Simulation summary

With r²SCAN, we obtain for Ga3NiCa (No. 63) a wavelength at the reflectance minimum of 410 nm and a reflectivity at the dip wavelength of 49 %.